Relaxed structures from a DFT study of the etch step *TaCl2 + *Cl → TaCl3(g) (the Ta is an adatom, and takes Cl from the terrace) on Ta(110) with 3.3 Cl per nm² on its terrace

They can include metastable forms and reference structures, such as a clean host or a free molecule. Learned potentials proposed many of the starting structures, and made any amorphous part.

A slab (Cl6Ta65), relaxed in r2SCAN+rVV10 with the first 32 atoms held:
71
Lattice="11.4097 0 0 -3.8032 10.7572 0 0 0 22.5" pbc="T T F"
Ta 0.951 1.345 6
Ta 3.803 1.345 6
Ta 6.656 1.345 6
Ta 9.508 1.345 6
Ta 0 4.034 6
Ta 2.852 4.034 6
Ta 5.705 4.034 6
Ta 8.557 4.034 6
Ta -0.951 6.723 6
Ta 1.902 6.723 6
Ta 4.754 6.723 6
Ta 7.606 6.723 6
Ta -1.902 9.412 6
Ta 0.951 9.412 6
Ta 3.803 9.412 6
Ta 6.656 9.412 6
Ta 0 0 8.329
Ta 2.852 0 8.329
Ta 5.705 0 8.329
Ta 8.557 0 8.329
Ta -0.951 2.689 8.329
Ta 1.902 2.689 8.329
Ta 4.754 2.689 8.329
Ta 7.606 2.689 8.329
Ta -1.902 5.379 8.329
Ta 0.951 5.379 8.329
Ta 3.803 5.379 8.329
Ta 6.656 5.379 8.329
Ta -2.852 8.068 8.329
Ta 0 8.068 8.329
Ta 2.852 8.068 8.329
Ta 5.705 8.068 8.329
Ta 6.664 1.348 10.6
Ta 0.94 1.367 10.642
Ta 9.511 1.357 10.643
Ta 2.797 3.977 10.576
Ta 5.735 4.025 10.623
Ta -0.963 6.719 10.601
Ta 1.889 6.731 10.639
Ta 4.781 6.765 10.584
Ta 3.801 9.426 10.638
Ta 3.813 1.338 10.687
Ta -0.013 4.047 10.67
Ta 8.561 4.04 10.684
Ta 7.605 6.69 10.681
Ta -1.891 9.412 10.69
Ta 0.942 9.431 10.677
Ta 6.643 9.418 10.674
Ta 3.775 5.292 12.62
Ta 5.784 0.103 12.906
Ta 11.347 0.107 12.91
Ta 7.569 2.626 12.929
Ta -0.946 2.716 12.91
Ta 1.81 2.725 12.925
Ta -1.834 5.46 12.927
Ta -0.041 7.97 12.851
Ta 5.604 8.043 12.949
Ta -2.809 8.055 12.921
Ta 2.892 8.095 12.931
Ta 4.772 10.742 12.869
Ta 4.816 2.674 12.972
Ta 6.614 5.325 13.033
Ta -0.937 10.741 13.035
Ta 1.008 5.372 13.15
Cl 0.938 9.399 14.691
Cl 3.251 1.864 14.828
Cl 8.429 4.155 14.759
Cl -2.594 9.783 14.813
Ta 3.78 6.333 14.858
Cl 6.15 6.875 15.211
Cl 1.623 5.64 15.682

A slab (Cl6Ta65), relaxed in r2SCAN+rVV10 with the first 32 atoms held:
71
Lattice="11.4097 0 0 -3.8032 10.7572 0 0 0 22.5" pbc="T T F"
Ta 0.951 1.345 6
Ta 3.803 1.345 6
Ta 6.656 1.345 6
Ta 9.508 1.345 6
Ta 0 4.034 6
Ta 2.852 4.034 6
Ta 5.705 4.034 6
Ta 8.557 4.034 6
Ta -0.951 6.723 6
Ta 1.902 6.723 6
Ta 4.754 6.723 6
Ta 7.606 6.723 6
Ta -1.902 9.412 6
Ta 0.951 9.412 6
Ta 3.803 9.412 6
Ta 6.656 9.412 6
Ta 0 0 8.329
Ta 2.852 0 8.329
Ta 5.705 0 8.329
Ta 8.557 0 8.329
Ta -0.951 2.689 8.329
Ta 1.902 2.689 8.329
Ta 4.754 2.689 8.329
Ta 7.606 2.689 8.329
Ta -1.902 5.379 8.329
Ta 0.951 5.379 8.329
Ta 3.803 5.379 8.329
Ta 6.656 5.379 8.329
Ta -2.852 8.068 8.329
Ta 0 8.068 8.329
Ta 2.852 8.068 8.329
Ta 5.705 8.068 8.329
Ta 6.648 1.341 10.619
Ta 0.99 1.353 10.632
Ta -0.032 3.976 10.551
Ta 4.752 6.719 10.615
Ta -0.974 6.75 10.6
Ta 1.923 6.774 10.568
Ta -1.925 9.415 10.644
Ta 3.807 1.332 10.674
Ta 9.524 1.353 10.653
Ta 2.871 4.003 10.664
Ta 5.724 4.038 10.68
Ta 8.541 4.049 10.686
Ta 7.598 6.739 10.653
Ta 0.922 9.417 10.717
Ta 3.808 9.398 10.662
Ta 6.657 9.426 10.663
Ta 0.849 5.312 12.604
Ta 0.068 0.142 12.938
Ta 5.811 0.052 12.93
Ta 7.605 2.563 12.904
Ta -0.907 2.718 12.922
Ta 2.845 8.022 12.938
Ta 5.635 7.993 12.906
Ta 8.54 8.111 12.931
Ta -1.003 10.721 12.916
Ta 4.777 10.743 12.891
Ta 4.796 2.658 12.965
Ta 6.689 5.437 12.958
Ta -1.935 5.528 12.954
Ta 3.786 5.45 12.953
Ta -0.105 7.974 13.018
Ta 1.813 2.713 13.137
Cl 8.871 3.8 14.738
Cl 6.571 9.489 14.707
Cl 4.236 0.879 14.804
Cl 5.254 4.369 14.805
Ta 1.767 5.732 14.845
Cl 1.432 8.154 15.144
Cl 1.909 3.463 15.676

A slab (Cl6Ta65), relaxed in r2SCAN+rVV10 with the first 32 atoms held:
71
Lattice="11.4097 0 0 -3.8032 10.7572 0 0 0 22.5" pbc="T T F"
Ta 0.951 1.345 6
Ta 3.803 1.345 6
Ta 6.656 1.345 6
Ta 9.508 1.345 6
Ta 0 4.034 6
Ta 2.852 4.034 6
Ta 5.705 4.034 6
Ta 8.557 4.034 6
Ta -0.951 6.723 6
Ta 1.902 6.723 6
Ta 4.754 6.723 6
Ta 7.606 6.723 6
Ta -1.902 9.412 6
Ta 0.951 9.412 6
Ta 3.803 9.412 6
Ta 6.656 9.412 6
Ta 0 0 8.329
Ta 2.852 0 8.329
Ta 5.705 0 8.329
Ta 8.557 0 8.329
Ta -0.951 2.689 8.329
Ta 1.902 2.689 8.329
Ta 4.754 2.689 8.329
Ta 7.606 2.689 8.329
Ta -1.902 5.379 8.329
Ta 0.951 5.379 8.329
Ta 3.803 5.379 8.329
Ta 6.656 5.379 8.329
Ta -2.852 8.068 8.329
Ta 0 8.068 8.329
Ta 2.852 8.068 8.329
Ta 5.705 8.068 8.329
Ta 0.008 4.019 10.614
Ta 2.85 4.032 10.627
Ta 5.681 3.995 10.582
Ta 8.575 4.012 10.617
Ta 4.743 6.739 10.649
Ta 7.638 6.787 10.568
Ta -1.908 9.402 10.637
Ta 0.966 9.401 10.63
Ta 3.806 9.422 10.601
Ta 6.636 9.417 10.648
Ta 0.943 1.325 10.684
Ta 3.808 1.345 10.664
Ta 6.685 1.347 10.702
Ta 9.515 1.335 10.697
Ta -0.934 6.712 10.694
Ta 1.887 6.721 10.68
Ta 6.729 5.452 12.628
Ta -0.921 2.749 12.931
Ta 1.956 2.718 12.923
Ta 4.769 2.766 12.944
Ta 0.888 5.263 12.919
Ta 3.785 5.32 12.941
Ta 8.526 8.095 12.916
Ta 2.89 8.17 12.886
Ta -0.934 10.702 12.888
Ta 1.858 10.72 12.878
Ta 4.723 10.658 12.919
Ta 7.655 2.786 13.049
Ta 9.53 5.303 12.959
Ta 0.031 8.147 12.965
Ta 7.574 10.64 12.973
Ta 5.746 8.051 13.154
Cl 2.109 6.592 14.703
Cl 1.397 1.028 14.759
Cl 9.248 1.482 14.77
Cl -1.447 7.047 14.785
Ta 5.739 5.09 14.862
Cl 6.045 2.683 15.209
Cl 5.617 7.357 15.678

A slab (Cl3Ta64), relaxed in r2SCAN+rVV10 with the first 32 atoms held:
67
Lattice="11.4097 0 0 -3.8032 10.7572 0 0 0 22.5" pbc="T T F"
Ta 0.951 1.345 6
Ta 3.803 1.345 6
Ta 6.656 1.345 6
Ta 9.508 1.345 6
Ta 0 4.034 6
Ta 2.852 4.034 6
Ta 5.705 4.034 6
Ta 8.557 4.034 6
Ta -0.951 6.723 6
Ta 1.902 6.723 6
Ta 4.754 6.723 6
Ta 7.606 6.723 6
Ta -1.902 9.412 6
Ta 0.951 9.412 6
Ta 3.803 9.412 6
Ta 6.656 9.412 6
Ta 0 0 8.329
Ta 2.852 0 8.329
Ta 5.705 0 8.329
Ta 8.557 0 8.329
Ta -0.951 2.689 8.329
Ta 1.902 2.689 8.329
Ta 4.754 2.689 8.329
Ta 7.606 2.689 8.329
Ta -1.902 5.379 8.329
Ta 0.951 5.379 8.329
Ta 3.803 5.379 8.329
Ta 6.656 5.379 8.329
Ta -2.852 8.068 8.329
Ta 0 8.068 8.329
Ta 2.852 8.068 8.329
Ta 5.705 8.068 8.329
Ta 3.81 1.335 10.648
Ta 9.509 1.353 10.649
Ta -0.012 4.02 10.63
Ta 2.868 4.039 10.621
Ta 5.713 4.03 10.624
Ta 8.55 4.034 10.623
Ta 7.601 6.728 10.642
Ta 0.961 9.406 10.639
Ta 3.808 9.425 10.607
Ta 6.638 9.408 10.611
Ta 0.951 1.345 10.677
Ta 6.66 1.345 10.651
Ta -0.945 6.727 10.71
Ta 1.895 6.718 10.686
Ta 4.75 6.718 10.665
Ta -1.906 9.423 10.658
Ta 8.525 0.017 12.864
Ta 4.799 2.692 12.866
Ta 7.639 2.719 12.886
Ta 10.433 2.723 12.904
Ta 1.981 2.752 12.908
Ta 0.917 5.261 12.912
Ta 3.817 5.324 12.917
Ta 6.624 5.367 12.85
Ta 2.905 8.144 12.908
Ta 5.719 8.095 12.875
Ta 8.512 8.098 12.893
Ta -0.934 10.746 12.895
Ta 1.885 10.729 12.889
Ta 7.528 10.674 12.915
Ta 9.468 5.312 12.952
Ta 0.03 8.16 12.971
Cl 1.114 1.216 14.707
Cl 2.148 6.546 14.716
Cl -1.419 7.04 14.767

A slab (Cl6Ta65), relaxed in r2SCAN+rVV10 with the first 32 atoms held:
71
Lattice="11.4097 0 0 -3.8032 10.7572 0 0 0 22.5" pbc="T T F"
Ta 0.951 1.345 6
Ta 3.803 1.345 6
Ta 6.656 1.345 6
Ta 9.508 1.345 6
Ta 0 4.034 6
Ta 2.852 4.034 6
Ta 5.705 4.034 6
Ta 8.557 4.034 6
Ta -0.951 6.723 6
Ta 1.902 6.723 6
Ta 4.754 6.723 6
Ta 7.606 6.723 6
Ta -1.902 9.412 6
Ta 0.951 9.412 6
Ta 3.803 9.412 6
Ta 6.656 9.412 6
Ta 0 0 8.329
Ta 2.852 0 8.329
Ta 5.705 0 8.329
Ta 8.557 0 8.329
Ta -0.951 2.689 8.329
Ta 1.902 2.689 8.329
Ta 4.754 2.689 8.329
Ta 7.606 2.689 8.329
Ta -1.902 5.379 8.329
Ta 0.951 5.379 8.329
Ta 3.803 5.379 8.329
Ta 6.656 5.379 8.329
Ta -2.852 8.068 8.329
Ta 0 8.068 8.329
Ta 2.852 8.068 8.329
Ta 5.705 8.068 8.329
Ta 0.945 1.346 10.636
Ta 6.65 1.34 10.609
Ta 9.509 1.35 10.636
Ta -0.016 4.04 10.632
Ta 2.855 4.043 10.607
Ta -0.965 6.739 10.612
Ta 1.894 6.737 10.638
Ta -1.903 9.418 10.612
Ta 3.801 9.41 10.633
Ta 6.648 9.412 10.635
Ta 3.817 1.333 10.678
Ta 5.724 4.024 10.659
Ta 8.554 4.051 10.679
Ta 4.739 6.724 10.65
Ta 7.6 6.72 10.687
Ta 0.94 9.418 10.685
Ta 11.371 0.046 12.849
Ta 4.769 10.734 12.847
Ta 5.8 0.037 12.936
Ta 7.62 2.574 12.918
Ta -0.938 2.705 12.918
Ta 1.818 2.678 12.872
Ta 3.783 5.45 12.886
Ta -1.894 5.487 12.905
Ta -2.841 8.14 12.945
Ta -0.118 8.085 12.941
Ta 2.865 8.067 12.926
Ta 5.627 8.098 12.91
Ta -1.003 10.701 12.909
Ta 4.853 2.65 12.988
Ta 6.69 5.327 12.998
Ta 0.929 5.395 12.964
Cl 8.818 3.898 14.757
Cl 7.092 7.153 14.794
Cl 1.317 9.12 14.779
Cl 3.283 1.695 14.872
Ta 2.539 4.217 14.924
Cl 5.084 4.378 14.974
Cl 0.729 5.526 15.642

A slab (Cl6Ta65), relaxed in r2SCAN+rVV10 with the first 32 atoms held:
71
Lattice="11.4097 0 0 -3.8032 10.7572 0 0 0 22.5" pbc="T T F"
Ta 0.951 1.345 6
Ta 3.803 1.345 6
Ta 6.656 1.345 6
Ta 9.508 1.345 6
Ta 0 4.034 6
Ta 2.852 4.034 6
Ta 5.705 4.034 6
Ta 8.557 4.034 6
Ta -0.951 6.723 6
Ta 1.902 6.723 6
Ta 4.754 6.723 6
Ta 7.606 6.723 6
Ta -1.902 9.412 6
Ta 0.951 9.412 6
Ta 3.803 9.412 6
Ta 6.656 9.412 6
Ta 0 0 8.329
Ta 2.852 0 8.329
Ta 5.705 0 8.329
Ta 8.557 0 8.329
Ta -0.951 2.689 8.329
Ta 1.902 2.689 8.329
Ta 4.754 2.689 8.329
Ta 7.606 2.689 8.329
Ta -1.902 5.379 8.329
Ta 0.951 5.379 8.329
Ta 3.803 5.379 8.329
Ta 6.656 5.379 8.329
Ta -2.852 8.068 8.329
Ta 0 8.068 8.329
Ta 2.852 8.068 8.329
Ta 5.705 8.068 8.329
Ta 0.944 1.351 10.64
Ta 6.667 1.354 10.635
Ta -0.009 4.046 10.593
Ta 2.847 4.045 10.601
Ta 5.704 4.015 10.636
Ta -0.977 6.72 10.634
Ta 4.747 6.722 10.649
Ta -1.891 9.417 10.613
Ta 3.796 9.401 10.611
Ta 6.653 9.413 10.642
Ta 3.819 1.33 10.692
Ta 9.509 1.35 10.665
Ta 8.552 4.041 10.652
Ta 1.887 6.743 10.671
Ta 7.608 6.726 10.671
Ta 0.943 9.421 10.671
Ta 5.787 0.039 12.917
Ta 11.403 0.015 12.873
Ta 7.653 2.64 12.905
Ta 1.836 2.701 12.86
Ta -0.902 2.816 12.921
Ta 6.679 5.254 12.936
Ta 9.447 5.409 12.893
Ta 3.762 5.465 12.878
Ta -0.112 8.092 12.91
Ta 2.894 8.101 12.937
Ta 5.66 8.079 12.907
Ta -2.83 8.18 12.938
Ta -1.029 10.713 12.939
Ta 4.721 10.653 12.909
Ta 4.86 2.672 12.988
Ta 0.867 5.368 12.992
Cl 9.649 1.258 14.705
Cl 7.28 6.979 14.737
Cl 1.287 9.126 14.766
Cl 3.297 1.696 14.869
Ta 2.55 4.234 14.924
Cl 5.065 4.406 14.978
Cl 0.766 5.578 15.653

A slab (Cl6Ta65), relaxed in r2SCAN+rVV10 with the first 32 atoms held:
71
Lattice="11.4097 0 0 -3.8032 10.7572 0 0 0 22.5" pbc="T T F"
Ta 0.951 1.345 6
Ta 3.803 1.345 6
Ta 6.656 1.345 6
Ta 9.508 1.345 6
Ta 0 4.034 6
Ta 2.852 4.034 6
Ta 5.705 4.034 6
Ta 8.557 4.034 6
Ta -0.951 6.723 6
Ta 1.902 6.723 6
Ta 4.754 6.723 6
Ta 7.606 6.723 6
Ta -1.902 9.412 6
Ta 0.951 9.412 6
Ta 3.803 9.412 6
Ta 6.656 9.412 6
Ta 0 0 8.329
Ta 2.852 0 8.329
Ta 5.705 0 8.329
Ta 8.557 0 8.329
Ta -0.951 2.689 8.329
Ta 1.902 2.689 8.329
Ta 4.754 2.689 8.329
Ta 7.606 2.689 8.329
Ta -1.902 5.379 8.329
Ta 0.951 5.379 8.329
Ta 3.803 5.379 8.329
Ta 6.656 5.379 8.329
Ta -2.852 8.068 8.329
Ta 0 8.068 8.329
Ta 2.852 8.068 8.329
Ta 5.705 8.068 8.329
Ta 0.954 1.352 10.637
Ta 6.65 1.356 10.644
Ta -0.022 4.045 10.622
Ta 2.845 4.043 10.604
Ta 8.536 4.045 10.631
Ta 1.897 6.732 10.648
Ta 4.74 6.728 10.646
Ta 0.954 9.415 10.621
Ta 3.792 9.413 10.622
Ta 6.646 9.413 10.627
Ta 3.815 1.341 10.665
Ta 9.508 1.355 10.688
Ta 5.7 4.027 10.657
Ta -0.949 6.726 10.652
Ta 7.606 6.733 10.672
Ta -1.894 9.409 10.664
Ta 11.376 0.012 12.771
Ta 9.452 5.386 12.815
Ta 1.941 10.733 12.825
Ta 1.829 2.693 12.88
Ta 7.624 2.686 12.918
Ta 3.755 5.448 12.881
Ta 0.019 8.119 12.927
Ta 2.859 8.086 12.898
Ta 5.645 8.133 12.912
Ta 4.827 2.664 12.996
Ta -0.914 2.787 12.964
Ta 6.676 5.328 12.969
Ta 0.895 5.399 13.01
Ta -2.858 8.115 13.027
Ta -0.924 10.739 13.003
Ta 4.706 10.692 12.953
Cl 9.178 1.588 14.772
Cl 7.061 7.104 14.813
Cl 3.274 1.751 14.928
Ta 2.553 4.248 14.938
Cl -1.358 9.007 14.898
Cl 5.101 4.396 14.962
Cl 0.732 5.55 15.67
